| compound | symmetry | method | result |
|---|---|---|---|
| Cs3Co4O8 | P-4 | r2SCAN+U | V/N 18.9 Å3/atom |
| V6SeS11 | P31m | r2SCAN+rVV10 | heat of formation -1.02 eV/atom |